DFT results

formula & case & method & remark & result \\
\hline
clean (10-10) surface of AlN & I atom (bonded to Al of the surface) of reacted SiH2I2 (split into H2ISi (on Al and N) and I (on Al)), surface coverage 1.08 nm⁻² & HSE06 ΔSCF on r2SCAN+rVV10 geometries & its lab check passed, but had no case like this; other products may be lower & core-level I 3d5/2 binding energy (from the vacuum level of the adsorbate-free surface, calibrated to one measured line) 624.50 eV \\
adsorbate-free W (110) facet & I atom (bonded to Si, and to W of the surface; one of 2 alike) of intact adsorbed SiH2I2, surface coverage 0.88 nm⁻² & PBEsol ΔSCF on r2SCAN+rVV10 geometries & its lab check passed, but had no case like this; at best metastable, as a reacted form is lower & core-level I 3d5/2 binding energy (from the Fermi level, calibrated to one measured line) 619.64 eV \\